Simulation summary

the elementary step Al(CH3)F2* → AlF2* + CH3* on CoAl(110) with mixed Al/Co termination was studied in RPBE//rev-vdW-DF2 (remark: no saddle, as the path falls straight to the products), where its energy of the proposed path's top above the adsorbed reactant equals 0.34 eV and its energy of the proposed path's top relative to the gas-phase reactant equals -0.61 eV. the elementary step Al(CH3)F* + * → AlF* + CH3* on Mo(110) was studied in rev-vdW-DF2 (remark: this method missed its lab check; no saddle, as the path falls straight to the products), where its energy of the proposed path's top above the adsorbed reactant equals 0.01 eV. Within r2SCAN+rVV10//rev-vdW-DF2, O3* → O2* + O* on Rh(111) already carrying 4.0 × 10¹⁴ Cl adatoms/cm² (simulation cell of 1.01 nm² in the surface plane) (remark: the same calculation in rev-vdW-DF2 missed its lab check on clean surfaces' barriers; an adsorbed state may be short-lived; it may split as it lands; a stray imaginary mode, so a lower structure may lie near; no saddle was found on the path; the slab's lower magnetic state isn't used) is found to have an energy of the proposed path's top above the adsorbed reactant of 0.09 eV. the reaction Co(cyclo[CCHCHCHCH])* → Co* + cyclo[CCHCHCHCH]* on Co/Si-terminated CoSi(100) was studied in rev-vdW-DF2 (remark: this method missed its lab check; no saddle was found on the path), where its energy of the proposed path's top above the adsorbed reactant equals 2.02 eV. Within RPBE//rev-vdW-DF2, the reaction Ta((CH3)3CN)N* → TaN* + (CH3)3CN* on N-terminated ε-TaN(10-11) (remark: no saddle, and the path may rise further) is found to have an energy of the proposed path's top above the adsorbed reactant of 1.54 eV. W((CH3)3CN)2* → W((CH3)3CN)* + (CH3)3CN* on the W(110) surface was studied in RPBE//rev-vdW-DF2 (remark: no saddle, and the path may rise further), where its energy of the proposed path's top above the adsorbed reactant equals 1.13 eV. the reaction Al(CH3CH(CH2)CH3)(Cp)* → Al(CH3CH(CH2)CH3)* + (Cp)* on Al-terminated γ-TiAl(110) was studied in rev-vdW-DF2 (remark: this method missed its lab check; no saddle, as the path falls straight to the products), where its energy of the proposed path's top above the adsorbed reactant equals 0.11 eV. SiFI_ads → SiI_ads + F_ads on silicon-terminated tetragonal MoSi2(112) was studied in RPBE//rev-vdW-DF2 (remark: the surface itself rearranges; no saddle was found on the path), where its energy of the proposed path's top above the adsorbed reactant equals 0.82 eV.